Calculated properties

bixbyite In2O3 (Ia-3), Ir on In's site, charge +3, spin 3/2, on the In site with 6 O at a mean 2.18 Å, about S6 symmetry, nucleus: In with 6 O at 2.11 to 2.27 Å, 3.88 Å from the atom with the most spin, mean of 6 alike by DD-PBE0 on HSE06 geometries (remark: the isotropic part lacks core polarization) -> isotropic hyperfine coupling constant a_iso for ¹¹⁵In -6.81 MHz, anisotropic ¹¹⁵In hyperfine interaction constant b (A∥ = a + 2b) 0.58 MHz
Ga1 In1 O4 Zn1 (P2/m, monoclinic), Li–Zn complex (LiZn–ZnGa), Ga and Zn ordered in rows, charge -1, spin 1/2, about C1 symmetry, nucleus: In with 6 O at 2.14 to 2.25 Å, 3.11 Å from the atom with the most spin by r2SCAN on HSE06 geometries (remark: the isotropic part lacks core polarization) -> isotropic hyperfine coupling constant a_iso for ¹¹⁵In -20.2 MHz, anisotropic ¹¹⁵In hyperfine interaction constant b (A∥ = a + 2b) -0.47 MHz
In1 P1, N–O complex (NP–OP), charge 0, spin 1/2, about Cs symmetry, nucleus: In with 1 N at 2.25 Å and 2 P at 2.63 Å, with the most spin by HSE06 hybrid DFT (remark: the isotropic part lacks core polarization) -> isotropic hyperfine coupling constant a_iso for ¹¹⁵In 3428 MHz, anisotropic ¹¹⁵In hyperfine interaction constant b (A∥ = a + 2b) 82.6 MHz